crystal, space group, case, functional, remark, result
Pd₆AuSn₁₂, R-3, -, DFT (LDA), doubtful, density of states within about 0.4 eV of the Fermi level 0.482 states/eV per atom
ordered Hg₀.₅Zn₀.₅O, R-3m, -, DFT-HSE06, -, volume 13.7 Å³/atom
SnZnSeTe, P6₃mc, -, DFT-r2SCAN, doubtful: it includes the strain energy of another functional's geometry, formation energy -0.42 eV/atom
Ta₂NbCN₂, Cm, "Hf substituting for Ta (site 2 of 4), 1-in-12 replacement", r2SCAN+SOC, -, substitution energy 0.22 eV
lanthanum stannate pyrochlore, -, "Ti substituting for La, 1-in-8 replacement", DFT-r2SCAN, doubtful, substitution energy 2.74 eV
Mo₂CSi, P-6m2, "(11-20) facet, 7.4 Å thick film", MS-B86bl, -, work function 4.01 eV
HgGeSe, Pmn2₁, "(110) facet, 16.6 Å thick film", DFT-r2SCAN, -, ionization energy 4.69 eV
CdS (cadmium sulphide), R3m, "P substituting for S (site 3 of 3), 1-in-12 replacement", r2SCAN+D3(BJ)-ATM, "doubtful: the moment doesn't fit the electron count, so bands are partly filled on this k-mesh", net spin moment of the cell 0.818 μB; largest spin moment on one atom 0.303 μB